First-principles data

Formula, System, Method, Remark, Quadrupole coupling constant e²qQ/h of ⁷⁵As [MHz], Voronoi spin population of the atom [electrons]
gallium monoarsenide, "silicon at the arsenic position adjacent to a gallium antisite on the arsenic site, charge 0, spin 1/2, about C1 symmetry, nucleus: As with 4 Ga at 2.45 to 2.47 Å, 4.04 Å from the atom with the most spin", r²SCAN on HSE06 geometries, sensitive to the k-mesh, 14.5, 0.058